LiMgTlF4 in I4mm | r2SCAN meta-GGA | E_form: -2.95 eV atom⁻¹
IrPt2Pd intermetallic in P4/mmm | HSE06 hybrid DFT | E_form: 0.03 eV atom⁻¹